When N on O's site next to N on O's site in α-quartz SiO2 in P3221 (charge -1, spin 1/2, about C1 symmetry, nucleus: N with 2 Si at 1.67 Å, part of the defect and with the most spin) is calculated with HSE06 (remark: HSE06, which gave the structure, may spread the hole too far), the smallest-magnitude principal value of the ¹⁴N hyperfine tensor is -10.5 MHz, the ¹⁴N A-tensor eigenvalue of intermediate magnitude is -11.3 MHz, the ¹⁴N hyperfine A-tensor eigenvalue with the largest absolute value is 74.6 MHz and the core-polarization correction to the ¹⁴N Fermi-contact hyperfine coupling is -28.2 MHz.
We ran HSE06 on Mg substituting for Al in AlN (charge 0, spin 1/2, about C3v symmetry, nucleus: N with 3 Al at 1.91 Å and 1 Mg at 2.25 Å, with the most spin) and found that its smallest-magnitude principal value of the ¹⁴N hyperfine tensor is -14.4 MHz, its ¹⁴N A-tensor eigenvalue of intermediate magnitude is -14.4 MHz, its ¹⁴N hyperfine A-tensor eigenvalue with the largest absolute value is 79.4 MHz and its core-polarization correction to the ¹⁴N Fermi-contact hyperfine coupling is -31.1 MHz.
We ran HSE06 on a complex of interstitial N and interstitial N in 4H-SiC (4H polytype, charge -1, spin 1/2, about C1 symmetry, nucleus: N with 1 C at 1.40 Å and 2 Si at 1.68 to 1.76 Å, part of the defect, 2.17 Å from the atom with the most spin) (remark: this charge is never the stable one) and found that its smallest-magnitude principal value of the ¹⁴N hyperfine tensor is -1.06 MHz, its ¹⁴N A-tensor eigenvalue of intermediate magnitude is -1.58 MHz, its ¹⁴N hyperfine A-tensor eigenvalue with the largest absolute value is 9.59 MHz and its core-polarization correction to the ¹⁴N Fermi-contact hyperfine coupling is -3.70 MHz.
We ran HSE06 on Fe on Ga's site next to a vacancy of N in wurtzite GaN in P63mc (charge +2, spin 2, about Cs symmetry, nucleus: N with 3 Ga at 1.92 to 1.96 Å and 1 Fe at 1.93 Å, 1.93 Å from the atom with the most spin) and found that its smallest-magnitude principal value of the ¹⁴N hyperfine tensor is 2.52 MHz, its ¹⁴N A-tensor eigenvalue of intermediate magnitude is 2.87 MHz, its ¹⁴N hyperfine A-tensor eigenvalue with the largest absolute value is 4.81 MHz and its core-polarization correction to the ¹⁴N Fermi-contact hyperfine coupling is -1.30 MHz.
We ran HSE06 on a complex of interstitial H and interstitial H in sinoite (Si2N2O) (charge +1, spin 1/2, about C1 symmetry, nucleus: N with 1 H at 1.06 Å and 3 Si at 1.82 to 1.84 Å, 2.55 Å from the atom with the most spin) (remark: this charge is never the stable one) and found that its smallest-magnitude principal value of the ¹⁴N hyperfine tensor is 7.95 MHz, its ¹⁴N A-tensor eigenvalue of intermediate magnitude is 7.97 MHz, its ¹⁴N hyperfine A-tensor eigenvalue with the largest absolute value is 18.4 MHz and its core-polarization correction to the ¹⁴N Fermi-contact hyperfine coupling is -3.19 MHz.
We ran HSE06 on interstitial H in h-BN in P63/mmc (at the measured lattice, charge 0, spin 1/2, about C3v symmetry, nucleus: N with 3 B at 1.44 to 1.48 Å, 2.13 Å from the atom with the most spin, mean of 3 alike) (remark: this charge is never the stable one) and found that its smallest-magnitude principal value of the ¹⁴N hyperfine tensor is 6.63 MHz, its ¹⁴N A-tensor eigenvalue of intermediate magnitude is 7.13 MHz, its ¹⁴N hyperfine A-tensor eigenvalue with the largest absolute value is 25.9 MHz and its core-polarization correction to the ¹⁴N Fermi-contact hyperfine coupling is -6.10 MHz.
When C on Si's site next to a vacancy of Si in beta-Si3N4 in P63/m (charge 0, spin 1, about C1 symmetry, nucleus: N with 1 N at 1.37 Å and 2 Si at 1.84 to 1.85 Å, 3.12 Å from the atom with the most spin) is calculated with HSE06 (remark: the ground state is unsure), the smallest-magnitude principal value of the ¹⁴N hyperfine tensor is 5.77 MHz, the ¹⁴N A-tensor eigenvalue of intermediate magnitude is 6.17 MHz, the ¹⁴N hyperfine A-tensor eigenvalue with the largest absolute value is 44.3 MHz and the core-polarization correction to the ¹⁴N Fermi-contact hyperfine coupling is -12.6 MHz.
When a complex of an O vacancy and N substituting for O in monoclinic HfO2 (charge 0, spin 1/2, on the O site with 4 Hf at a mean 2.20 Å and the O site with 3 Hf at a mean 2.08 Å, about C1 symmetry, nucleus: N with 4 Hf at 2.08 to 2.20 Å, part of the defect, 4.38 Å from the atom with the most spin) is calculated with HSE06, the smallest-magnitude principal value of the ¹⁴N hyperfine tensor is 1.71 MHz, the ¹⁴N A-tensor eigenvalue of intermediate magnitude is 1.90 MHz, the ¹⁴N hyperfine A-tensor eigenvalue with the largest absolute value is 7.26 MHz and the core-polarization correction to the ¹⁴N Fermi-contact hyperfine coupling is -1.28 MHz.
When a complex of an As vacancy and N substituting for As in GaAs (charge 0, spin 1/2, about C1 symmetry, nucleus: N with 4 Ga at 2.04 to 2.07 Å, part of the defect, 2.07 Å from the atom with the most spin) is calculated with HSE06 (remark: this charge is never the stable one), the smallest-magnitude principal value of the ¹⁴N hyperfine tensor is 33.4 MHz, the ¹⁴N A-tensor eigenvalue of intermediate magnitude is 33.4 MHz, the ¹⁴N hyperfine A-tensor eigenvalue with the largest absolute value is 43.1 MHz and the core-polarization correction to the ¹⁴N Fermi-contact hyperfine coupling is -2.78 MHz.
When N substituting for O in cubic Y2O3 (charge +3, spin 1, about C1 symmetry, nucleus: N with 1 O at 1.26 Å and 3 Y at 2.45 to 2.72 Å, part of the defect and with the most spin) is calculated with HSE06 (remark: this charge is never the stable one), the smallest-magnitude principal value of the ¹⁴N hyperfine tensor is -15.8 MHz, the ¹⁴N A-tensor eigenvalue of intermediate magnitude is 38.1 MHz, the ¹⁴N hyperfine A-tensor eigenvalue with the largest absolute value is 39.8 MHz and the core-polarization correction to the ¹⁴N Fermi-contact hyperfine coupling is -34.8 MHz.
When N substituting for O in HfZrO4 in Pc (polar orthorhombic phase, Hf and Zr in alternate (001) planes, charge 0, spin 1/2, on the O site with 2 Hf and 1 Zr at a mean 2.11 Å, about C1 symmetry, nucleus: N with 2 Hf at 2.10 to 2.18 Å and 1 Zr at 2.20 Å, part of the defect and with the most spin) is calculated with HSE06 (remark: this charge is never the stable one), the smallest-magnitude principal value of the ¹⁴N hyperfine tensor is -17.9 MHz, the ¹⁴N A-tensor eigenvalue of intermediate magnitude is -18.7 MHz, the ¹⁴N hyperfine A-tensor eigenvalue with the largest absolute value is 92.3 MHz and the core-polarization correction to the ¹⁴N Fermi-contact hyperfine coupling is -37.4 MHz.
We ran HSE06 on a complex of an In vacancy and N substituting for O in InGaZnO4 in P2/m (Ga and Zn ordered in rows, charge 0, spin 1, on the In site with 6 O at a mean 2.19 Å and the O site with 1 Ga and 3 In at a mean 2.15 Å, about C1 symmetry, nucleus: N with 1 O at 1.23 Å, 1 Zn at 2.13 Å and 2 In at 2.36 to 2.45 Å, part of the defect and with the most spin) and found that its smallest-magnitude principal value of the ¹⁴N hyperfine tensor is -13.5 MHz, its ¹⁴N A-tensor eigenvalue of intermediate magnitude is 19.2 MHz, its ¹⁴N hyperfine A-tensor eigenvalue with the largest absolute value is 23.9 MHz and its core-polarization correction to the ¹⁴N Fermi-contact hyperfine coupling is -22.4 MHz.
We ran HSE06 on a complex of N substituting for O and Ge substituting for In in bixbyite In2O3 (charge +1, spin 1/2, on the In site with 6 O at a mean 2.18 Å, about C1 symmetry, nucleus: N with 1 Ge at 1.96 Å and 3 In at 2.21 to 2.50 Å, part of the defect and with the most spin) (remark: this charge is never the stable one) and found that its smallest-magnitude principal value of the ¹⁴N hyperfine tensor is -11.1 MHz, its ¹⁴N A-tensor eigenvalue of intermediate magnitude is -11.5 MHz, its ¹⁴N hyperfine A-tensor eigenvalue with the largest absolute value is 100 MHz and its core-polarization correction to the ¹⁴N Fermi-contact hyperfine coupling is -38.7 MHz.